{"formula": "Ti3SeS2", "sg": "Cm", "xc": "PET-MAD-S 1.6 (machine-learned potential)", "lowest ω_opt(Γ) (< 0 if imaginary) [cm^-1]": 132.5}
{"formula": "RuCoAl", "sg": "I4mm", "xc": "MACE-MPA-0 (machine-learned potential)", "lowest ω_opt(Γ) (< 0 if imaginary) [cm^-1]": 146.4}
{"formula": "In2AlNP2", "sg": "P3m1", "xc": "PET-OMat-S (machine-learned potential)", "lowest ω_opt(Γ) (< 0 if imaginary) [cm^-1]": 61.11}
{"formula": "Ge2SSe", "sg": "P21/m", "xc": "rVV10", "lowest ω_opt(Γ) (< 0 if imaginary) [cm^-1]": 29.75}
{"formula": "HfMoN2", "sg": "P-6m2", "xc": "PBEsol", "lowest ω_opt(Γ) (< 0 if imaginary) [cm^-1]": 95.42}
{"formula": "Ru2IrAg intermetallic", "sg": "Pmmm", "xc": "PET-OMAD-S (machine-learned potential)", "lowest ω_opt(Γ) (< 0 if imaginary) [cm^-1]": 117.6}
{"formula": "Sr2F3Cl", "sg": "R3m", "xc": "PET-MAD-S 1.6 (machine-learned potential)", "lowest ω_opt(Γ) (< 0 if imaginary) [cm^-1]": 67.40}
{"formula": "NiCuIn intermetallic", "sg": "P3m1", "xc": "PET-OMat-S (machine-learned potential)", "lowest ω_opt(Γ) (< 0 if imaginary) [cm^-1]": 73.43}
{"formula": "In3P2As", "sg": "I-4m2", "xc": "PBE", "lowest ω_opt(Γ) (< 0 if imaginary) [cm^-1]": 54.40}
{"formula": "Ga4AlAs5 (gallium aluminum arsenide)", "sg": "Cm", "xc": "PBE", "lowest ω_opt(Γ) (< 0 if imaginary) [cm^-1]": 67.94}
{"formula": "MgGeN2", "sg": "R3m", "xc": "PET-MAD-S 1.6 (machine-learned potential)", "lowest ω_opt(Γ) (< 0 if imaginary) [cm^-1]": 172.0}
{"formula": "In5As3Sb2", "sg": "I-4m2", "xc": "PET-OMAD-S (machine-learned potential)", "lowest ω_opt(Γ) (< 0 if imaginary) [cm^-1]": 34.26}
{"formula": "MnNiTe2 (manganese nickel telluride)", "sg": "R-3m", "xc": "SevenNet-l3i5 (machine-learned potential)", "lowest ω_opt(Γ) (< 0 if imaginary) [cm^-1]": 86.24}
{"formula": "Tl2BiSbSe4", "sg": "C2/m", "xc": "PBEsol", "lowest ω_opt(Γ) (< 0 if imaginary) [cm^-1]": 39.36}
{"formula": "BiSi2NbO8", "sg": "I-4m2", "xc": "PBEsol", "lowest ω_opt(Γ) (< 0 if imaginary) [cm^-1]": 88.35}
{"formula": "PtPdGeSi", "sg": "P21/m", "xc": "PET-MAD-S 1.6 (machine-learned potential)", "lowest ω_opt(Γ) (< 0 if imaginary) [cm^-1]": 62.18}
{"formula": "TiTaGe2 (titanium tantalum germanide)", "sg": "Amm2", "xc": "PBE", "lowest ω_opt(Γ) (< 0 if imaginary) [cm^-1]": 93.52}
{"formula": "Ru2PAs", "sg": "Pmc21", "xc": "MACE-MPA-0 (machine-learned potential)", "lowest ω_opt(Γ) (< 0 if imaginary) [cm^-1]": 87.81}
{"formula": "WMo2AlN4 (tungsten molybdenum aluminum nitride)", "sg": "Cm", "xc": "PBE", "lowest ω_opt(Γ) (< 0 if imaginary) [cm^-1]": 101.6}
{"formula": "Pt3NiS4 (platinum nickel sulfide)", "sg": "Pmmm", "xc": "PBE", "lowest ω_opt(Γ) (< 0 if imaginary) [cm^-1]": 50.80}
{"formula": "AgCuAl intermetallic", "sg": "P3m1", "xc": "MACE-MPA-0 (machine-learned potential)", "lowest ω_opt(Γ) (< 0 if imaginary) [cm^-1]": 77.38}
{"formula": "Ni2GeSi", "sg": "P21/m", "xc": "PBE", "lowest ω_opt(Γ) (< 0 if imaginary) [cm^-1]": 119.4}
{"formula": "In4GaAs5", "sg": "R3m", "xc": "MACE-MPA-0+D3(BJ) (machine-learned potential)", "lowest ω_opt(Γ) (< 0 if imaginary) [cm^-1]": 30.06}
{"formula": "Ti3CN2", "sg": "P-3m1", "xc": "PBE", "lowest ω_opt(Γ) (< 0 if imaginary) [cm^-1]": 168.9}
{"formula": "Ti2AuCu intermetallic", "sg": "P4mm", "xc": "PBEsol", "lowest ω_opt(Γ) (< 0 if imaginary) [cm^-1]": 135.8}
{"formula": "Pb3SSeTe", "sg": "P3m1", "xc": "PBE", "lowest ω_opt(Γ) (< 0 if imaginary) [cm^-1]": 22.94}
{"formula": "ZrSnS2Se2", "sg": "Pm", "xc": "rev-vdW-DF2", "lowest ω_opt(Γ) (< 0 if imaginary) [cm^-1]": 36.91}
{"formula": "Rb2PdAgF6 (rubidium palladium silver fluoride)", "sg": "I4/mmm", "xc": "PET-MAD-S 1.6 (machine-learned potential)", "lowest ω_opt(Γ) (< 0 if imaginary) [cm^-1]": 49.85}
{"formula": "TaNbC2", "sg": "P4/mmm", "xc": "PET-OMat-S (machine-learned potential)", "lowest ω_opt(Γ) (< 0 if imaginary) [cm^-1]": 165.9}
{"formula": "Co4HfZrSi4 (cobalt hafnium zirconium silicide)", "sg": "C2/m", "xc": "MACE-MPA-0 (machine-learned potential)", "lowest ω_opt(Γ) (< 0 if imaginary) [cm^-1]": 70.58}
{"formula": "PtInGa intermetallic", "sg": "F-43m", "xc": "PET-OMat-S (machine-learned potential)", "lowest ω_opt(Γ) (< 0 if imaginary) [cm^-1]": 118.5}
{"formula": "TiGeCSi", "sg": "P3m1", "xc": "PBEsol", "lowest ω_opt(Γ) (< 0 if imaginary) [cm^-1]": 152.5}